When an O vacancy with added N near the interface of amorphous SiO2 on amorphous InGaZnO4 (1.2 Å into the amorphous InGaZnO4 from interface 2) is calculated with DFT-HSE06 (remark: one site in one model), the total spin moment in charge state -1 is 0.00 μB, the nearest-neighbor distance of the N atom, to Zn, charge state -1 is 2.026 Å and the IAO atomic charge of N for the defect in charge state -1 is -1.10 e.

When a Si vacancy near the interface of SiO2 on the polar faces of 4H-SiC (model 4) (3.8 Å deep in 4H-SiC from interface 2, SiO2 on the (000-1) C face, 4-fold C-coordinated site) is calculated with DFT-HSE06 (remark: one site in one model), the total spin moment in charge state -3 is 1 μB, the d_min(C–C) across the vacancy, q = -3 is 3.34 Å and the largest atomic Hirshfeld spin population, on C, charge state -3 is 0.55 μB.